LAK ΔSCF on r²SCAN geometries run on amorphous InGaZnO4 quenched at 270 K/ps, Ga atom (neighbours O at 1.84, 1.90, 1.91, 1.97 and 2.15 Å; nearest metal Zn at 2.93 Å), defect-free, melt-quenched sample 3 (remark: not checked against measurements; a learned potential made the glass) finished: core-level Ga 2p binding-energy shift (relative to its element's mean in the defect-free film) = -0.17 eV
r²SCAN ΔSCF run on amorphous In-Ga oxide (In:Ga = 1:2), Ga atom (with a share of the trapped electrons; neighbours O at 1.86, 1.87 and 1.90 Å; nearest metal Ga at 2.42 Å; 2.09 Å from the defect) at an O vacancy (charge 0; the missing O was bonded to 4 Ga; nearest metals Ga at 1.8 Å, Ga at 2.1 Å, Ga at 2.3 Å, Ga at 2.3 Å and Ga at 3.2 Å) (remark: not checked against measurements; a learned potential made the glass) finished: core-level Ga 2p binding-energy shift (relative to its element's mean in the defect-free film) = -0.43 eV